Calculated properties

Task: estimate the DFT (PBEsol) result for Al substituting for Si (site 3 of 3) in Co2Ni3Si10 (I4/mmm) (5% Al) (remark: doubtful).
Answer: density of states within about 0.4 eV of the Fermi level 0.214 states/eV per atom

Task: estimate the DFT (PBEsol) result for a neutral tin-site vacancy (V_Sn) (site 2 of 4) in Sn5Ge7 (#3) (24-atom cell).
Answer: density of states within about 0.4 eV of the Fermi level 0.309 states/eV per atom

Task: estimate the DFT (PBEsol) result for a neutral niobium-site vacancy (V_Nb) in Nb3ZrMg4N8 (#166) (32-atom cell).
Answer: density of states within about 0.4 eV of the Fermi level 0.208 states/eV per atom

Q: What does DFT (PBEsol) give for a neutral nitrogen-site vacancy (V_N) (next to 3 Nb and 3 Ta) in NbTa2N3 (#194) (48-atom cell)?
A: The density of states within about 0.4 eV of the Fermi level is 0.309 states/eV per atom.